compound & space group & method & result \\
\hline
tetragonal LiCuInAlTe$_4$ & I$\bar{4}$ & optB88-vdW & formation energy -0.48 eV/atom \\
rhombohedral AuAlS$_2$ (gold aluminum sulfide) & R$\bar{3}$m & PET-MAD-S 1.6 (machine-learned potential) & bulk modulus 83 GPa \\